formula & symmetry & system & method & density of states within about 0.4 eV of the Fermi level [states/eV per atom] \\
\hline
Ir2Cu3Ni3 & P2/m & 1 + 1 superlattice & r2SCAN+rVV10 & 1.149 \\